r²SCAN+rVV10 on rescaled rev-vdW-DF2 geometries run on interstitial H in the subsurface region of the N-terminated ε-TaN (10-11) surface, the most weakly bound atom of an adsorbed layer of 9.5 H atoms/nm² (8 per cell), with the others left on the surface, most stable site 2.15 to 4.3 Å deep (remark: the same calculation in rev-vdW-DF2 missed its lab check on pure metals) finished: energy relative to adsorbed H = 0.81 eV